Computed values

DD-r2SCANH with spin-orbit coupling run on lithium bismuth oxide (Li7BiO6) [R3] finished: excess of the smallest direct bandgap over the fundamental bandgap at the DD-r2SCANH level = 0.09 eV
DD-r2SCANH with spin-orbit coupling run on HgAl2Te4 [I-4] finished: excess of the smallest direct bandgap over the fundamental bandgap at the DD-r2SCANH level = 0.03 eV
DD-r2SCANH with spin-orbit coupling run on GaSnSbO6 [P312] finished: excess of the smallest direct bandgap over the fundamental bandgap at the DD-r2SCANH level = 0.00 eV
DD-r2SCANH with spin-orbit coupling run on zirconium oxide (ZrO2) [P2_1/m] finished: excess of the smallest direct bandgap over the fundamental bandgap at the DD-r2SCANH level = 0.00 eV
DD-r2SCANH with spin-orbit coupling run on BaTaNbO6 [Pmc21] finished: excess of the smallest direct bandgap over the fundamental bandgap at the DD-r2SCANH level = 0.58 eV
DD-r2SCANH with spin-orbit coupling run on lithium molybdenum oxide (Li4MoO5) [P-1] finished: excess of the smallest direct bandgap over the fundamental bandgap at the DD-r2SCANH level = 0.06 eV
DD-r2SCANH with spin-orbit coupling run on Zn2P3Cl [C2/c] finished: excess of the smallest direct bandgap over the fundamental bandgap at the DD-r2SCANH level = 0.25 eV
DD-r2SCANH run on HP3-SiS2 finished: excess of the smallest direct bandgap over the fundamental bandgap at the DD-r2SCANH level = 0.14 eV
DD-r2SCANH with spin-orbit coupling run on Ba(SCN)2 [C2/c] finished: excess of the smallest direct bandgap over the fundamental bandgap at the DD-r2SCANH level = 0.06 eV
DD-r2SCANH with spin-orbit coupling run on Ca2IClF2 [P4mm] finished: excess of the smallest direct bandgap over the fundamental bandgap at the DD-r2SCANH level = 0.00 eV
DD-r2SCANH with spin-orbit coupling run on BiOAt [P4/nmm] finished: excess of the smallest direct bandgap over the fundamental bandgap at the DD-r2SCANH level = 0.05 eV
DD-r2SCANH with spin-orbit coupling run on InSnSbO6 [P312] finished: excess of the smallest direct bandgap over the fundamental bandgap at the DD-r2SCANH level = 0.09 eV
DD-r2SCANH with spin-orbit coupling run on La2HgS2Br4 [C2/m] finished: excess of the smallest direct bandgap over the fundamental bandgap at the DD-r2SCANH level = 0.00 eV
DD-r2SCANH with spin-orbit coupling run on Tl2Ba3I8 [P1] finished: excess of the smallest direct bandgap over the fundamental bandgap at the DD-r2SCANH level = 0.07 eV
DD-r2SCANH with spin-orbit coupling run on strontium lutetium scandium oxide (SrLuScO4) [Cmc2_1] finished: excess of the smallest direct bandgap over the fundamental bandgap at the DD-r2SCANH level = 0.11 eV
DD-r2SCANH with spin-orbit coupling run on CsClF2 [R-3m] finished: excess of the smallest direct bandgap over the fundamental bandgap at the DD-r2SCANH level = 0.04 eV